DFT results

| formula | space group | system | functional | result |
|---|---|---|---|---|
| Mg6ZnO7 | I4/mmm, No. 139 | +0.8% biaxial strain in the (110) plane | PBEsol | ΔE vs. the undeformed cell 1.042 meV/atom; average in-plane stress (σ_xx + σ_yy)/2 (tensile > 0) 2.450 GPa |
| Cr3Si | Pm-3n, No. 223 | -3.6% biaxial strain in the (001) plane | PET-OMat-S (machine-learned potential) | ΔE vs. the undeformed cell 52.50 meV/atom; average in-plane stress (σ_xx + σ_yy)/2 (tensile > 0) -21.76 GPa |
| Co4PtAl5 | P4/mmm, No. 123 | +3.38% shear strain between [110] and [001] | MACE-MPA-0 (machine-learned potential) | ΔE vs. the undeformed cell 5.114 meV/atom; shear stress 3.990 GPa |
| Rh2PtCu3 | Amm2 | +6.75% shear strain between [100] and [010] | PET-MAD-S 1.6 (machine-learned potential) | ΔE vs. the undeformed cell 20.45 meV/atom; shear stress 7.488 GPa |
| Mg3ZnO4 | P-6m2, No. 187 | +3% uniaxial strain along [11-20], other dimensions held | PBEsol | ΔE vs. the undeformed cell 5.281 meV/atom; applied uniaxial stress (σ > 0 for tension) 5.275 GPa |
| Cd4Hg2STe5 | P3m1, No. 156 | -2% biaxial strain in the (0001) plane | Stillinger-Weber (force field) | ΔE vs. the undeformed cell 7.006 meV/atom; average in-plane stress (σ_xx + σ_yy)/2 (tensile > 0) -1.766 GPa |
| InAl2NAs2 | I-4m2, No. 119 | +3% biaxial strain in the (001) plane, other dimensions held | SevenNet-0 (machine-learned potential) | ΔE vs. the undeformed cell 21.32 meV/atom; average in-plane stress (σ_xx + σ_yy)/2 (tensile > 0) 5.581 GPa |
| CdSe | R3m, No. 160 | -1% uniaxial strain along [1-100] | r2SCAN | ΔE vs. the undeformed cell 0.377 meV/atom; applied uniaxial stress (σ > 0 for tension) -0.414 GPa |